Calculated properties

| crystal | space group | system | method | remark | result |
|---|---|---|---|---|---|
| CH2CHO* → CH2CO* + H* on Cu(111) | - | - | RPBE//rev-vdW-DF2 | not checked against measurements | reaction energy with each species adsorbed separately 0.38 eV |
| AlCl3 adsorbed on hydroxylated monoclinic HfO2(001), with 7.6 bridging OH per nm² | - | coverage 0.95 per nm², intact | r2SCAN+rVV10 | not checked against measurements; counts from the monomer, though the vapour can be largely dimers; at best metastable, as a reacted form is lower in r2SCAN+rVV10 | ΔE_ads (negative means binding) -2.82 eV |
| β-gallium(III) oxide | C2/m | Co-on-Ga substitution (Co_{Ga}), charge +1, spin 1/2, on the Ga site with 6 O at a mean 2.00 Å, about Cs symmetry, nucleus: O with 1 Co at 1.87 Å and 2 Ga at 1.87 to 1.99 Å, 1.87 Å from the atom with the most spin, mean of 2 alike | r2SCAN on HSE06 geometries | the sign means little, as η is near 1 | oxygen-17 quadrupole coupling constant (QCC) 6.18 MHz |
| formation of surface-bound Al(CH3CH(CH2)CH3)Cl and CH3CH(CH2)CH3 species from adsorbed Al(CH3CH(CH2)CH3)2Cl on the (110) face of RhAl terminated by aluminum and rhodium | - | - | rev-vdW-DF2 | this method missed its lab check; an adsorbate has partly split | forward barrier Ea,fwd, referenced to the adsorbed reactant 0.47 eV |
| Cu2O(100) surface bearing 5.6 bridging OH groups per nm², representing the native oxide of copper | - | tricarbonyl(trimethylenemethane)ruthenium adsorbed on a full inhibitor layer of butylphosphonic acid (bound by BuPO3H2 + OH* → PC4H10O3* + H2O; 5.6 per nm²), 1.43 nm² surface unit cell, gas-phase pressure of 10 Pa | transition-state theory on r2SCAN+rVV10 | not checked against measurements; with estimated vibrations | base-10 logarithm of the equilibrium fractional coverage of the intact adsorbate at 250 °C, without reactions -10.9 |
| single Li atom on free-standing monolayer 1H-MoSe2 with one Se of the top layer substituted by O | - | adsorption site on approach from below | r2SCAN+rVV10 | this method missed its lab check | atom height above the monolayer mid-plane -3.18 Å |
| gaseous IrMeCl3 | - | name: trichloro(methyl)iridium | ωB97X-D3(BJ) | - | q_Hirshfeld(Ir) 0.37 e; Hirshfeld charge of the methyl ligand 0.03 e; lowest Hirshfeld partial charge on any Cl atom -0.16 e; highest net charge on an individual chlorine atom from Hirshfeld population analysis -0.08 e; Hirshfeld Nα − Nβ for the Ir atom 0.65; integrated Hirshfeld spin density on the methyl group 0.00 |
| polar orthorhombic (Pca21) HfO2 with Y on 6.25% of the cation sites and compensating vacancies on 1.56% of the O sites | - | (111) film at +2% biaxial strain, one quasi-random Hf30Y2O63 cell | LDA | not checked against measurements | lattice parameter a 5.232 Å; unit-cell parameter b 5.035 Å; c-axis length 5.060 Å |